Task: estimate the r2SCAN result for AgInGa4S4Se4 in P-42m (shear strain of +0.75% between the [110] and [001] directions) (remark: without LO-TO splitting).
Answer: maximum zone-center phonon frequency (no LO-TO splitting) 349 cm⁻¹

Q: What does r2SCAN+rVV10 give for Sn2GeSiO8 in C2/m?
A: The atomic volume is 10.2 A^3/atom.

Q: What does PBEsol give for SrIrGa3 in I4mm?
A: The N(E) within ~0.2 eV of EF is 0.498 states/eV per atom, the Hill-averaged shear modulus GH is 29.08 GPa, the VRH-averaged elastic modulus E is 77.39 GPa, the C11 is 111.4 GPa, the C12 is 38.55 GPa and the C13 is 68.12 GPa.

Q: What does HLE16 give for RbLuRuH6 in F-43m?
A: The calculated Eg is 2.61 eV.